a-InGaZnO4 at a low density of 4.75 g/cm³, O atom (bonded to 1 Ga and 2 Zn; 3.17 Å from the defect) at an O vacancy holding one H (charge -1; as H on metal; the missing O was bonded to 2 In and 1 Zn; nearest metals In at 2.1 Å, In at 2.1 Å, Zn at 2.2 Å, Zn at 2.7 Å and Zn at 3.6 Å) by r²SCAN (remark: such values missed their lab check; a learned potential made the glass; metals trap two of the electrons, and in HSE06 such forms are almost never as stable as charge +1) → quadrupole coupling C_Q of ¹⁷O 4.40 MHz, field-gradient asymmetry η 0.78
amorphous multicomponent oxide with In, Ga and Zn cations in a mole ratio of 2:1:1, O atom (bonded to 2 In and 2 Zn at 1.92 to 2.17 Å), defect-free quenched configuration #3 by r²SCAN (remark: such values missed their lab check; a learned potential made the glass) → quadrupole coupling C_Q of ¹⁷O 0.74 MHz, field-gradient asymmetry η 0.89
amorphous multicomponent oxide with In, Ga and Zn cations in a mole ratio of 1:2:1, O atom (bonded to 3 Ga; 3.50 Å from the defect) at interstitial H (charge +1; as a hydroxyl; nearest metals Zn at 2.4 Å, Ga at 2.4 Å, In at 2.4 Å, Ga at 2.8 Å and In at 2.8 Å) by r²SCAN (remark: such values missed their lab check; a learned potential made the glass) → quadrupole coupling C_Q of ¹⁷O 5.66 MHz, field-gradient asymmetry η 0.19
non-crystalline In-Zn oxide of metal composition In:Zn = 2:1, O atom (bonded to 4 In; 3.91 Å from the defect) at an O vacancy (charge +2; the missing O was bonded to 3 In; nearest metals In at 2.2 Å, In at 2.2 Å, In at 2.8 Å, In at 3.3 Å and In at 3.6 Å) by HSE06 on r2SCAN geometries (remark: such values missed their lab check; a learned potential made the glass; includes a lasting rearrangement of the glass) → quadrupole coupling C_Q of ¹⁷O 1.39 MHz
amorphous multicomponent oxide with In, Ga and Zn cations in a mole ratio of 3:1:1, O atom (neighbours Zn at 1.95 Å (which has 4 O), In at 2.11 Å (5 O), In at 2.15 Å (6 O), In at 2.20 Å (6 O); 2.27 Å from the defect) at an O vacancy holding one H (charge +1; as H on metal; the missing O was bonded to 1 In and 3 Zn; nearest metals Zn at 2.0 Å, Zn at 2.1 Å, Zn at 2.4 Å, In at 2.5 Å and In at 3.0 Å) by LAK on r2SCAN geometries (remark: such values missed their lab check; a learned potential made the glass; the sign means little, as η is near 1) → quadrupole coupling C_Q of ¹⁷O -1.96 MHz, field-gradient asymmetry η 0.92
non-crystalline In-Ga oxide of metal composition In:Ga = 1:5, O atom (bonded to 3 Ga; 3.51 Å from the defect) at an O vacancy (charge +2; the missing O was bonded to 3 Ga; nearest metals Ga at 1.7 Å, Ga at 2.1 Å, Ga at 2.2 Å, Ga at 2.4 Å and Ga at 3.2 Å) by r²SCAN (remark: such values missed their lab check; a learned potential made the glass) → quadrupole coupling C_Q of ¹⁷O 5.76 MHz, field-gradient asymmetry η 0.49
amorphous In-Ga-Zn oxide (In:Ga:Zn = 1:1:4), O atom (bonded to 1 In, 1 Ga and 1 Zn; to 2 In, 1 Ga and 1 Zn without the defect; 2.28 Å from the defect) at an O vacancy (charge +2; the missing O was bonded to 1 In, 1 Ga and 2 Zn; nearest metals Zn at 1.7 Å, Zn at 2.1 Å, Ga at 2.3 Å, In at 2.7 Å and Zn at 3.1 Å) by HSE06 on r2SCAN geometries (remark: such values missed their lab check; a learned potential made the glass; the sign means little, as η is near 1) → quadrupole coupling C_Q of ¹⁷O 3.83 MHz
amorphous multicomponent oxide with In, Ga and Zn cations in a mole ratio of 2:2:1, O atom (bonded to 2 Ga and 1 Zn; 2.99 Å from the defect) at interstitial H (charge -1; as a hydroxyl; nearest metals Ga at 2.6 Å, In at 2.6 Å, Ga at 2.6 Å, In at 2.7 Å and Ga at 3.1 Å) by r²SCAN (remark: such values missed their lab check; a learned potential made the glass; it may ionize in a larger cell; metals trap two of the electrons, and in HSE06 such forms are almost never as stable as charge +1) → quadrupole coupling C_Q of ¹⁷O 5.90 MHz, field-gradient asymmetry η 0.40
amorphous In-Ga-Zn oxide (In:Ga:Zn = 1:3:6), O atom (bonded to 1 In and 3 Zn; 2.52 Å from the defect) at interstitial H (charge -1; as a hydroxyl; nearest metals Zn at 2.4 Å, Zn at 2.4 Å, In at 2.6 Å, Zn at 2.7 Å and Zn at 2.7 Å) by r²SCAN (remark: such values missed their lab check; a learned potential made the glass; metals trap two of the electrons, and in HSE06 such forms are almost never as stable as charge +1) → quadrupole coupling C_Q of ¹⁷O 1.22 MHz, field-gradient asymmetry η 0.73
amorphous multicomponent oxide with In, Ga and Zn cations in a mole ratio of 3:1:2, O atom (bonded to 1 In and 3 Zn at 1.87 to 2.25 Å), defect-free quenched configuration #5 by HSE06 on r2SCAN geometries (remark: such values missed their lab check; a learned potential made the glass) → quadrupole coupling C_Q of ¹⁷O 1.86 MHz
amorphous multicomponent oxide with In, Ga and Zn cations in a mole ratio of 1:3:2, O atom (bonded to 2 Ga and 1 Zn at 1.84 to 1.91 Å), defect-free quenched configuration #3 by LAK on r2SCAN geometries (remark: such values missed their lab check; a learned potential made the glass) → quadrupole coupling C_Q of ¹⁷O 5.24 MHz
non-crystalline In-Ga oxide of metal composition In:Ga = 1:1, O atom (bonded to 2 In and 1 Ga; 3.97 Å from the defect) at interstitial H (charge -1; as H on metal; nearest metals In at 1.9 Å, In at 2.3 Å, In at 2.7 Å, In at 3.2 Å and Ga at 3.4 Å) by r²SCAN (remark: such values missed their lab check; a learned potential made the glass; usually not the lowest form at this charge) → quadrupole coupling C_Q of ¹⁷O 5.36 MHz, field-gradient asymmetry η 0.54
amorphous In-Zn oxide (In:Zn = 1:1), O atom (bonded to 4 Zn; 2.62 Å from the defect) at interstitial H (charge -1; as H on metal; nearest metals Zn at 1.7 Å, In at 1.9 Å, Zn at 2.5 Å, Zn at 3.2 Å and In at 3.3 Å) by r²SCAN (remark: such values missed their lab check; a learned potential made the glass; usually not the lowest form at this charge) → quadrupole coupling C_Q of ¹⁷O 1.90 MHz, field-gradient asymmetry η 0.27
amorphous multicomponent oxide with In, Ga and Zn cations in a mole ratio of 1:1:2, O atom (bonded to 2 In and 1 Ga at 1.85 to 2.22 Å), defect-free quenched configuration #5 by LAK on r2SCAN geometries (remark: such values missed their lab check; a learned potential made the glass) → quadrupole coupling C_Q of ¹⁷O 5.27 MHz
non-crystalline Ga-Zn oxide of metal composition Ga:Zn = 1:1, O atom (bonded to 4 Zn at 1.92 to 2.21 Å), defect-free quenched configuration #2 by r2SCAN with semicore states (remark: such values missed their lab check; a learned potential made the glass) → quadrupole coupling C_Q of ¹⁷O 3.38 MHz
non-crystalline In-Ga oxide of metal composition In:Ga = 3:1, O atom (bonded to 4 In at 2.14 to 2.31 Å), defect-free quenched configuration #3 by LAK on r2SCAN geometries (remark: such values missed their lab check; a learned potential made the glass) → quadrupole coupling C_Q of ¹⁷O 2.20 MHz
amorphous multicomponent oxide with In, Ga and Zn cations in a mole ratio of 4:2:3, O atom (bonded to 2 In and 1 Ga; 3.13 Å from the defect) at an O vacancy (charge 0; the missing O was bonded to 1 In, 1 Ga and 1 Zn; nearest metals Ga at 1.5 Å, Zn at 1.6 Å, In at 2.1 Å, In at 3.2 Å and In at 3.4 Å) by HSE06 on r2SCAN geometries (remark: such values missed their lab check; a learned potential made the glass) → quadrupole coupling C_Q of ¹⁷O 5.00 MHz
non-crystalline In-Zn oxide of metal composition In:Zn = 5:1, O atom (bonded to 2 In and 1 Zn; 3.03 Å from the defect) at an O vacancy holding one H (charge +1; as H on metal; the missing O was bonded to 4 In and 1 Zn; nearest metals Zn at 1.9 Å, In at 2.4 Å, In at 2.6 Å, In at 2.8 Å and In at 2.8 Å) by r²SCAN (remark: such values missed their lab check; a learned potential made the glass) → quadrupole coupling C_Q of ¹⁷O 5.03 MHz, field-gradient asymmetry η 0.49
amorphous multicomponent oxide with In, Ga and Zn cations in a mole ratio of 5:1:3, O atom (bonded to 2 In and 2 Zn; 3.96 Å from the defect) at interstitial H (charge -1; as a hydroxyl; nearest metals Zn at 2.4 Å, In at 2.6 Å, Zn at 2.6 Å, In at 2.7 Å and Zn at 2.9 Å) by LAK on r2SCAN geometries (remark: such values missed their lab check; a learned potential made the glass; it may ionize in a larger cell; metals trap two of the electrons, and in HSE06 such forms are almost never as stable as charge +1; includes a lasting rearrangement of the glass) → quadrupole coupling C_Q of ¹⁷O 2.76 MHz
amorphous Ga2O3, O atom (bonded to 3 Ga at 1.78 to 2.27 Å), defect-free, quenched sample 1 by r2SCAN with semicore states (remark: such values missed their lab check; a learned potential made the glass; the sign means little, as η is near 1) → quadrupole coupling C_Q of ¹⁷O 5.91 MHz
non-crystalline Ga-Zn oxide of metal composition Ga:Zn = 5:1, O atom (bonded to 2 Ga and 1 Zn; 3.28 Å from the defect) at an O vacancy holding one H (charge -1; as H on metal; the missing O was bonded to 2 Ga and 1 Zn; nearest metals Ga at 1.2 Å, Ga at 1.8 Å, Zn at 2.5 Å, Ga at 3.3 Å and Ga at 3.3 Å) by r²SCAN (remark: such values missed their lab check; a learned potential made the glass; metals trap two of the electrons, and in HSE06 such forms are almost never as stable as charge +1) → quadrupole coupling C_Q of ¹⁷O 5.79 MHz, field-gradient asymmetry η 0.30
non-crystalline Ga-Zn oxide of metal composition Ga:Zn = 2:1, O atom (bonded to 2 Ga and 1 Zn; 3.05 Å from the defect) at an O vacancy holding two H (charge +2; as one H on metal and a hydroxyl; the missing O was bonded to 3 Ga; nearest metals Ga at 1.6 Å, Ga at 2.0 Å, Ga at 2.3 Å, Zn at 3.1 Å and Ga at 3.2 Å) by LAK on r2SCAN geometries (remark: such values missed their lab check; a learned potential made the glass) → quadrupole coupling C_Q of ¹⁷O 4.38 MHz